Computed values

MgHfWO6 (R3) by r²SCAN, of the electrons alone, at long wavelengths -> optical anisotropy Δn 0.024, refractive index n 2.115
niobium oxytrifluoride (#9) by r²SCAN, of the electrons alone, at long wavelengths -> optical anisotropy Δn 0.282, refractive index n 1.722
TlBaTiTaO6 (R3m) by r²SCANh, of the electrons alone, at long wavelengths -> optical anisotropy Δn 0.100, refractive index n 2.328
AgAuBr2 (C2/m) by HSEsol, of the electrons alone, at long wavelengths -> optical anisotropy Δn 0.344, refractive index n 2.102
scandium niobate (#18) by r²SCAN, of the electrons alone, at long wavelengths -> optical anisotropy Δn 0.114, refractive index n 2.323
K₃Li₂Cu₃Ti₄O₁₂ (#12) by r²SCAN+U, of the electrons alone, at long wavelengths -> optical anisotropy Δn 0.221, refractive index n 2.217
Na₃Li₂Cu₃Ti₄O₁₂ (#63) by r²SCAN+U, of the electrons alone, at long wavelengths -> optical anisotropy Δn 0.302, refractive index n 2.223
wurtzite aluminum arsenide (#186) by HSEsol, of the electrons alone, at long wavelengths -> optical anisotropy Δn 0.056, refractive index n 2.863; vs experiment: AlAs (zincblende, F-43m): refractive index 3.1 (300 K)
Cu₄B₄TeSe₇ (#1) by HSE06, of the electrons alone, at long wavelengths -> optical anisotropy Δn 0.077, refractive index n 2.802
RaCdSiS₄ (#40) by r²SCAN, of the electrons alone, at long wavelengths -> optical anisotropy Δn 0.172, refractive index n 2.115
Mg₄BeSi₁₀O₂₅ (#13) by r²SCAN, of the electrons alone, at long wavelengths -> optical anisotropy Δn 0.027, refractive index n 1.569
lithium carbodiimide (#139) by r²SCAN, of the electrons alone, at long wavelengths -> optical anisotropy Δn 0.413, refractive index n 1.620